First-principles data

1. beta-Pb3(PO4)2 (R-3m): r²SCAN+rVV10 density 7.78 g/cm^3, energy relative to the most stable decomposition products 5 meV atom⁻¹, cohesive energy per atom 5.12 eV per atom [experiment: Pb3(PO4)2 (C2/c): density 7.45 g/cm³]
2. La5Ni2Sn (I4/mcm): DFT-r2SCAN density 6.80 g/cm^3, cohesive energy per atom 4.44 eV per atom, total DOS at the Fermi energy 0.781 per eV per atom
3. Pt$_2$Te$_3$ (R-3c): optB86b-vdW density 10.24 g/cm^3, energy relative to the most stable decomposition products 115 meV atom⁻¹, total DOS at the Fermi energy 0.50 per eV per atom
4. Rb$_2$PtAs$_2$ (Cmcm): r²SCAN+rVV10 density 5.73 g/cm^3, energy relative to the most stable decomposition products -10 meV atom⁻¹, cohesive energy per atom 3.38 eV per atom
5. ordered K$_2$OsTa$_{0.5}$Nb$_{0.5}$O$_6$ (I4$_1$/amd): r²SCAN+rVV10 density 6.84 g/cm^3, energy relative to the most stable decomposition products -7 meV atom⁻¹, cohesive energy per atom 5.73 eV per atom
6. Ti$_2$Ta$_3$Si$_3$ (P6$_3$/mcm): DFT-r2SCAN density 9.77 g/cm^3, energy relative to the most stable decomposition products 47 meV atom⁻¹, cohesive energy per atom 6.58 eV per atom, total DOS at the Fermi energy 0.82 per eV per atom
7. cadmium tellurite (Pnma): r²SCAN+rVV10 density 6.81 g/cm^3, cohesive energy per atom 3.76 eV per atom [experiment: CdTeO3 (cubic): density 5.99 g/cm³]
8. BaMgGe (Pnma): DFT-PBE density 4.49 g/cm^3, cohesive energy per atom 2.88 eV per atom, total DOS at the Fermi energy 0.02 per eV per atom [experiment: BaMgGe (anti-PbFCl type, P4/nmm): density 4.56 g/cm³ (from cell volume, X-ray)]
9. CrPt4CuZn4 (P4mm): DFT-PBE density 13.44 g/cm^3, energy relative to the most stable decomposition products 55 meV atom⁻¹, cohesive energy per atom 3.82 eV per atom, total DOS at the Fermi energy 0.33 per eV per atom
10. KNiTe (P4/nmm): r²SCAN+rVV10 density 4.96 g/cm^3, energy relative to the most stable decomposition products 221 meV atom⁻¹, cohesive energy per atom 3.24 eV per atom
11. Y$_2$MnFeO$_6$ (P2$_1$/c): r²SCAN+U density 5.64 g/cm^3, energy relative to the most stable decomposition products 8 meV atom⁻¹
12. PdGeSe (F-43m): r²SCAN+rVV10 density 7.39 g/cm^3, cohesive energy per atom 3.93 eV per atom, total DOS at the Fermi energy 0.165 per eV per atom
13. Sn$_3$Ge$_2$Sb$_2$Te$_8$ (P-3m1): r²SCAN+rVV10 density 6.40 g/cm^3, energy relative to the most stable decomposition products 16 meV atom⁻¹, cohesive energy per atom 3.10 eV per atom
14. TbHfN$_2$F (P3m1): DFT-r2SCAN density 9.85 g/cm^3, energy relative to the most stable decomposition products 196 meV atom⁻¹
15. AlRhO2 (R-3m): DFT-r2SCAN density 6.68 g/cm^3, cohesive energy per atom 5.85 eV per atom, total DOS at the Fermi energy 0.48 per eV per atom
16. CuCrSnS4 (Imma): DFT-PBE density 4.48 g/cm^3, energy relative to the most stable decomposition products -18 meV atom⁻¹, cohesive energy per atom 3.82 eV per atom [experiment: CuCrSnS4 (cubic, Fd-3m): density 4.587 g/cm³ (calculated from lattice parameter)]